First-principles data

With RPBE, we obtain for cubic Ge (germanium) (Fd-3m, no. 227) (under isotropic tensile stress) (remark: not checked against measurements) an ideal hydrostatic tensile strength (first peak of the true stress) of 8.27 GPa and an engineering mean linear strain at the peak stress of 16 %.